First-principles data

According to ωB97X-D3(BJ), the oxidative addition IrCl(CO)₃(g) + H₂(g) → IrH₂Cl(CO)₃(g) has a Δ‡S at 298 K and 1 bar (singlet PES, referenced to separated reactants) of -119.8 J/(mol K) and a ΔZPVE from the separated reactants to the singlet TS of 10.6 kJ/mol.

According to ωB97X-D3(BJ), the gas-phase conversion of CrO₂Cl₂ to CrO₂(SiH₃)Cl via silylation by SiH₄ with release of HCl has a Δ‡S at 298 K and 1 bar (singlet PES, referenced to separated reactants) of -137.5 J/(mol K) and a ΔZPVE from the separated reactants to the singlet TS of -2.6 kJ/mol.

At the ωB97X-D3(BJ) level, the gas-phase protolysis Ni(tmeda)Cl2 + HI → Ni(tmeda)ClI + HCl (tmeda: tetramethylethylenediamine) shows a standard entropy of activation at 298 K (p° = 1 bar) on the triplet surface with respect to infinitely separated reactants of -159.3 J/(mol K) and a vibrational zero-point energy of the triplet transition state relative to that of the isolated reactants of -1.5 kJ/mol.

According to ωB97X-D3(BJ), the gas-phase ligand exchange Pt(CH3)2(cod) + BH3 → PtH(CH3)(cod) + BH2CH3 (cod: 1,5-cyclooctadiene) has a Δ‡S at 298 K and 1 bar (singlet PES, referenced to separated reactants) of -153.5 J/(mol K) and a ΔZPVE from the separated reactants to the singlet TS of 12.5 kJ/mol.

According to ωB97X-D3(BJ), the gas-phase silylation Ru(CH3)Cp(CO)2 + SiH4 → Ru(SiH3)Cp(CO)2 + CH4 has a Δ‡S at 298 K and 1 bar (singlet PES, referenced to separated reactants) of -137.9 J/(mol K) and a ΔZPVE from the separated reactants to the singlet TS of 0.7 kJ/mol.

According to ωB97X-D3(BJ), the gas-phase ligand exchange via proton transfer TiBr₄ + (CH₃)₃CNH₂ → Ti((CH₃)₃CNH)Br₃ + HBr has a Δ‡S at 298 K and 1 bar (singlet PES, referenced to separated reactants) of -163.6 J/(mol K) and a ΔZPVE from the separated reactants to the singlet TS of -13.2 kJ/mol.

According to ωB97X-D3(BJ), the gas-phase reaction Ru(EtCp)(dmpd) + C6H5OH → Ru(OC6H5)(EtCp) + Hdmpd (second reactant: a molecular model of a phenolic hydroxyl; surface modeled: an oxidised carbon mask, or a resist; Hdmpd: 2,4-dimethyl-1,3-pentadiene, dmpd: 2,4-dimethylpentadienyl) has a Δ‡S at 298 K and 1 bar (singlet PES, referenced to separated reactants) of -193.1 J/(mol K) and a ΔZPVE from the separated reactants to the singlet TS of -11.0 kJ/mol.

According to ωB97X-D3(BJ), the gas-phase silylation MoO2F2 + SiH2Cl2 → MoO2(SiHCl2)F + HF has a Δ‡S at 298 K and 1 bar (singlet PES, referenced to separated reactants) of -152.7 J/(mol K) and a ΔZPVE from the separated reactants to the singlet TS of -4.2 kJ/mol.

According to ωB97X-D3(BJ), the Ga(CH₃CH)(C₂H₅)₂ + H₂ abstraction channel of the gas-phase H + Ga(C₂H₅)₃ reaction has a ΔS‡(298 K, 1 bar) relative to separated reactants on the doublet surface of -84.7 J/(mol K) and a ZPE contribution to ΔH‡ relative to the separated reactants on the doublet surface of -6.2 kJ/mol.

At the ωB97X-D3(BJ) level, the gas-phase ligand exchange SiCl4 + SiH2Cl2 → SiHCl3 + SiHCl3 shows a Δ‡S at 298 K and 1 bar (singlet PES, referenced to separated reactants) of -164.6 J/(mol K) and a ΔZPVE from the separated reactants to the singlet TS of 5.1 kJ/mol.

At the ωB97X-D3(BJ) level, the gas-phase conversion of Si(OCH₃)₄ to CH₃OSi(OCH₃)(SiH₃)OCH₃ via silylation by Si₂H₆ with release of SiH₃OCH₃ shows a Δ‡S at 298 K and 1 bar (singlet PES, referenced to separated reactants) of -193.6 J/(mol K) and a ΔZPVE from the separated reactants to the singlet TS of 11.1 kJ/mol.

According to ωB97X-D3(BJ), the gas-phase silylation Ru(Me-amd)2(CO)2 + Si2H6 → Ru(Me-amd)(SiH3)(CO)2 + SiH3N(C(CH3)(NCH3))(CH3) (Me-amd: N,N'-dimethylacetamidinate) has a Δ‡S at 298 K and 1 bar (singlet PES, referenced to separated reactants) of -213.9 J/(mol K) and a ΔZPVE from the separated reactants to the singlet TS of 11.7 kJ/mol.